Calculated properties

crystal	space group	system	method	remark	result
Rh3Sn4	R-3m	-	PBEsol	-	volume 19.8 A^3/atom
TaNb2Al9	C2/m	(100)-oriented surface, 4.3 Å thick film	r2SCAN	-	mean nearest-neighbour (NN) spacing 2.655 Å; vertical distance between the film's topmost and bottommost nuclei 2.946 Å; minimum interatomic distance 2.609 Å
Ga6PAs5	C2	-	r2SCAN+SOC	doubtful: it includes the strain energy of another functional's geometry	ΔE_f -0.47 eV per atom
ordered Cd0.6Hg0.4S0.6Se0.4	C2	(100)-oriented surface, 9.4 Å thick film	LDA	-	conduction band minimum below the vacuum level 4.92 eV
Sc3TaNb2C6	C2/m	(010)-oriented surface, 14.3 Å thick film	rev-vdW-DF2	doubtful: it includes the strain energy of another functional's geometry	γ_surf 3.27 J/m^2
L12 CrPt3	Pm-3m	chromium-site hafnium, 1 out of 8	r2SCAN-L	-	density of electronic states g(E) within roughly 0.4 eV on either side of the Fermi level 1.041 states/eV per atom; electron spin polarization in an energy window around E_F 50.98 %; total spin moment m_s of the cell 19.97 μ_B; maximum atom-resolved spin moment 2.982 μ_B
KScIn2Br6	R3	indium-site lead (site 2 of 2), 1 out of 6	LAK	-	calculated largest eigenvalue gap in the neighborhood of the Fermi level 2.742 eV; calculated E_gap (HOMO-LUMO) 0.000 eV
Ti3CN2	P4/nmm	neutral nitrogen vacancy (site 2 of 2), supercell size: 48 atoms, reference: pure elements	r2SCAN	-	formation enthalpy 3.08 eV
Au5Ag5Al2	C2/m	Hg substituting for Al, 1 in 6	HSEsol	-	density of electronic states g(E) within roughly 0.4 eV on either side of the Fermi level 0.230 states/eV per atom
ordered W0.25Mo0.75S0.25Se1.75	Pm	-	PBEsol	-	calculated largest eigenvalue gap in the neighborhood of the Fermi level 0.869 eV; calculated E_gap (HOMO-LUMO) 0.869 eV
AuO	I41/a	(110) surface, 7.2 Å film	WC	-	work function 6.18 eV
YPo	Fm-3m	neutral yttrium antisite on the polonium site, Y-rich limit, 32-atom supercell	vdW-DF2	doubtful: it includes the strain energy of another functional's geometry	formation enthalpy 1.92 eV
Ga3B2P5	R3m	gallium-site zinc (site 3 of 3), 1 out of 9	r2SCAN	doubtful	total spin moment m_s of the cell 0.232 μ_B; maximum atom-resolved spin moment 0.037 μ_B
Zr2Ni3CuGa2	P3m1	(11-20) surface, 6.1 Å film	HSE06	-	calculated bandgap 0.00 eV
β-digallium triselenide	-	selenium-site chlorine (site 2 of 3), 1 out of 30	LDA	doubtful: it includes the strain energy of another functional's geometry	substitution energy E_sub 0.59 eV
ZrRu6P4	P-6m2	neutral P vacancy (6-fold site), 33-atom cell, from the pure elements	r2SCAN+SOC	doubtful: it includes the strain energy of another functional's geometry	formation enthalpy 4.20 eV
RbH2SeI	Pmma	-	DD-r2SCANH	-	calculated largest eigenvalue gap in the neighborhood of the Fermi level 6.144 eV; calculated E_gap (HOMO-LUMO) 6.144 eV
V2CuAu3	Pm	-	PBEsol	-	net magnetization 0.53 Bohr magnetons per atom
TiSnPt2Se8	C2/m	neutral selenium vacancy (site 4 of 4), supercell of 24 atoms	v2-sregTM	-	density of electronic states g(E) within roughly 0.4 eV on either side of the Fermi level 0.243 states/eV per atom
alpha-ditantalum carbide	P-3m1	tantalum-site copper, 1 out of 18	HSE06	-	substitution energy E_sub 3.65 eV
SrMg5Y4	P4/mmm	yttrium-site lutetium (next to 8 Mg and 6 Y), 1 out of 16	HSE06	-	density of electronic states g(E) within roughly 0.4 eV on either side of the Fermi level 0.789 states/eV per atom
wurtzstannite Cu2MnGeS4	-	neutral interstitial hydrogen atom, supercell size: 32 atoms, reference: pure elements	r2SCAN+rVV10	-	formation enthalpy 0.88 eV
La4Ag3Cu	P4/mmm	-	PBEsol	-	B_0 58 GPa
Sr2CuSi	R3m	(11-20)-oriented surface, 10.4 Å thick film	r2SCAN+SOC	doubtful: it includes the strain energy of another functional's geometry	γ_surf 0.71 J/m^2